DFT results

r2SCAN gives CrMoPt2Ni12 [Cmmm] a theoretical density of 11.07 g cm⁻³, an average nearest-neighbour interatomic distance of 2.478 Å, a lattice constant a of 7.120 Å, a b lattice parameter of 10.24 Å, a length of lattice vector c of 5.114 Å and a mean interatomic distance between chromium and its 12 nearest neighbouring atoms of 2.570 Å.
r2SCAN gives monoclinic Ag₃PTe₂S₂ [Pc, No. 7] a theoretical density of 5.314 g cm⁻³, an average nearest-neighbour interatomic distance of 2.343 Å, a lattice constant a of 6.777 Å, a b lattice parameter of 7.225 Å, a length of lattice vector c of 10.80 Å and a conventional unit-cell parameter β of 127.2 °.
r2SCAN predicts that orthorhombic ScInTiZnN [Pmmm, No. 47] has a theoretical density of 5.784 g cm⁻³, an average nearest-neighbour interatomic distance of 2.308 Å, a mean interatomic distance between scandium and its 2 nearest neighbouring atoms of 2.147 Å and a mean interatomic distance between indium and its 2 nearest neighbouring atoms of 2.350 Å.
r2SCAN predicts that monoclinic Cu₂In₂SeS₃ [C2, No. 5] has a theoretical density of 5.018 g cm⁻³, an average nearest-neighbour interatomic distance of 2.368 Å, a lattice constant a of 12.57 Å, a b lattice parameter of 5.593 Å, a length of lattice vector c of 5.587 Å and a conventional unit-cell parameter β of 116.3 °.
r2SCAN gives tetragonal NbWO₅ [P4/nmm, No. 129] a theoretical density of 5.977 g cm⁻³.
r²SCAN+rVV10 predicts that rhombohedral Ge₆AsNO₈F₆ [R3, No. 146] has a theoretical density of 3.884 g cm⁻³, an average nearest-neighbour interatomic distance of 1.708 Å, a lattice constant a of 11.30 Å, a length of lattice vector c of 8.886 Å, a mean interatomic distance between nitrogen and its 3 nearest neighbouring atoms of 1.265 Å and a mean interatomic distance between arsenic and its 3 nearest neighbouring atoms of 1.728 Å.
HSE06 predicts that tetragonal MgZrO₃ [I4/mcm, No. 140] has a theoretical density of 4.389 g cm⁻³, an average nearest-neighbour interatomic distance of 2.105 Å, a lattice constant a of 5.576 Å, a length of lattice vector c of 7.958 Å and a mean interatomic distance between magnesium and its 12 nearest neighbouring atoms of 2.828 Å.
HSE06 predicts that orthorhombic Pb₄CdS₅ [Immm, No. 71] has a theoretical density of 7.227 g cm⁻³, an average nearest-neighbour interatomic distance of 2.848 Å, a lattice constant a of 4.113 Å, a b lattice parameter of 5.923 Å, a length of lattice vector c of 20.78 Å and a mean interatomic distance between sulfur and its 6 nearest neighbouring atoms of 2.939 Å.
r2SCAN predicts that tetragonal TaNb₅Co₄Cu₂ [I4/mmm, No. 139] has a theoretical density of 9.842 g cm⁻³, an average nearest-neighbour interatomic distance of 2.663 Å, a lattice constant a of 3.896 Å, a length of lattice vector c of 22.42 Å, a mean interatomic distance between tantalum and its 12 nearest neighbouring atoms of 2.695 Å and a mean interatomic distance between niobium and its 12 nearest neighbouring atoms of 2.723 Å.
r2SCAN gives orthorhombic MoW₅Al₈ [Cmmm, No. 65] a theoretical density of 9.564 g cm⁻³, an average nearest-neighbour interatomic distance of 2.695 Å, a lattice constant a of 4.555 Å, a b lattice parameter of 20.61 Å, a length of lattice vector c of 4.555 Å and a mean interatomic distance between tungsten and its 14 nearest neighbouring atoms of 2.884 Å.
r2SCAN gives trigonal ScAg₃Zn₈ [P3m1, No. 156] a theoretical density of 8.001 g cm⁻³, an average nearest-neighbour interatomic distance of 2.647 Å, a mean interatomic distance between scandium and its 16 nearest neighbouring atoms of 3.009 Å and a mean interatomic distance between silver and its 16 nearest neighbouring atoms of 3.008 Å.
r²SCAN+rVV10 predicts that orthorhombic W₃S₂Te₂Se₂ [Imm2, No. 44] has a theoretical density of 8.602 g cm⁻³, an average nearest-neighbour interatomic distance of 2.535 Å, a lattice constant a of 3.329 Å, a b lattice parameter of 41.51 Å, a length of lattice vector c of 5.749 Å and a mean interatomic distance between selenium and its 3 nearest neighbouring atoms of 2.521 Å.
r2SCAN predicts that VWC2 [Imm2] has a theoretical density of 10.86 g cm⁻³, an average nearest-neighbour interatomic distance of 2.155 Å, a mean interatomic distance between vanadium and its 6 nearest neighbouring atoms of 2.161 Å and a mean interatomic distance between tungsten and its 6 nearest neighbouring atoms of 2.157 Å.
r2SCAN predicts that monoclinic Ba₃AlGaGeSi [Cc, No. 9] has a theoretical density of 4.617 g cm⁻³, an average nearest-neighbour interatomic distance of 2.945 Å, a lattice constant a of 6.692 Å, a b lattice parameter of 19.86 Å, a length of lattice vector c of 6.692 Å and a conventional unit-cell parameter β of 99.80 °.
PBEsol predicts that monoclinic ScInAl₄N₆ [Cm, No. 8] has a theoretical density of 4.106 g cm⁻³, an average nearest-neighbour interatomic distance of 1.923 Å, a lattice constant a of 11.87 Å, a b lattice parameter of 3.232 Å, a length of lattice vector c of 7.667 Å and a conventional unit-cell parameter β of 104.7 °.
r²SCAN+D3(BJ) predicts that monoclinic Sb₂Ga₂STe₄Se [Cm, No. 8] has a theoretical density of 5.967 g cm⁻³, an average nearest-neighbour interatomic distance of 2.726 Å, a lattice constant a of 20.91 Å, a b lattice parameter of 3.913 Å, a length of lattice vector c of 7.125 Å and a conventional unit-cell parameter β of 106.5 °.
r2SCAN predicts that orthorhombic Nb₆Ag₃Hg [Amm2, No. 38] has a theoretical density of 9.984 g cm⁻³, an average nearest-neighbour interatomic distance of 2.825 Å, a lattice constant a of 4.784 Å, a b lattice parameter of 4.787 Å, a length of lattice vector c of 15.71 Å and a mean interatomic distance between silver and its 14 nearest neighbouring atoms of 3.067 Å.
rev-vdW-DF2 predicts that triclinic Zr₃GeS₂Se₆ [P1, No. 1] has a theoretical density of 4.964 g cm⁻³, an average nearest-neighbour interatomic distance of 2.582 Å, a lattice constant a of 6.459 Å, a b lattice parameter of 7.479 Å, a length of lattice vector c of 7.482 Å and a mean interatomic distance between zirconium and its 6 nearest neighbouring atoms of 2.664 Å.
r2SCAN gives Nb3MoIr6Co6 [Imm2] a theoretical density of 14.29 g cm⁻³, an average nearest-neighbour interatomic distance of 2.637 Å, a lattice constant a of 5.412 Å, a b lattice parameter of 8.616 Å, a length of lattice vector c of 9.377 Å and a mean interatomic distance between molybdenum and its 12 nearest neighbouring atoms of 2.678 Å.
r2SCAN gives rhombohedral Na₂TaNbO₆ [R3, No. 146] a theoretical density of 5.807 g cm⁻³, a lattice constant a of 5.485 Å, a length of lattice vector c of 13.69 Å, a mean interatomic distance between tantalum and its 6 nearest neighbouring atoms of 1.990 Å and a mean interatomic distance between niobium and its 6 nearest neighbouring atoms of 1.993 Å.
PBEsol gives cubic Cs₂UI₆ [Fm3̄m, No. 225] a theoretical density of 5.189 g cm⁻³, an average nearest-neighbour interatomic distance of 3.235 Å, a lattice constant a of 11.74 Å and a mean shortest distance from I to any other atom of 2.972 Å.
HSE06 predicts that tetragonal K₄Ca₄AsP₃ [I4mm, No. 107] has a theoretical density of 2.095 g cm⁻³, an average nearest-neighbour interatomic distance of 3.010 Å, a lattice constant a of 7.135 Å, a length of lattice vector c of 15.09 Å, a mean interatomic distance between arsenic and its 5 nearest neighbouring atoms of 3.011 Å and a mean interatomic distance between phosphorus and its 5 nearest neighbouring atoms of 2.957 Å.
HSE06 predicts that monoclinic BaSr₄SnS₆ [C2/m, No. 12] has a theoretical density of 3.944 g cm⁻³, an average nearest-neighbour interatomic distance of 2.986 Å, a lattice constant a of 7.436 Å, a b lattice parameter of 12.91 Å, a length of lattice vector c of 7.432 Å and a conventional unit-cell parameter β of 109.5 °.
HSE06 gives monoclinic TaNbVO₆ [Cm, No. 8] a theoretical density of 6.191 g cm⁻³, an average nearest-neighbour interatomic distance of 1.884 Å, a lattice constant a of 9.873 Å, a b lattice parameter of 3.735 Å, a length of lattice vector c of 6.824 Å and a conventional unit-cell parameter β of 116.2 °.